Simulation summary

Q: What does r2SCAN+rVV10 give for a surface Cu atom (bonded to 9 Cu, and to Al of the adsorbate; level with the adsorbate-free surface's top heavy atom; one of 2 alike) beside intact adsorbed AlMe2(OiPr) on bare (111)-oriented copper surface (coverage 0.67 per nm²)?
A: The min. Cu-Cu bond distance is 2.48 Å, the longest Cu–Cu bond length is 2.57 Å and the d(Cu–Al_ads) is 2.68 Å.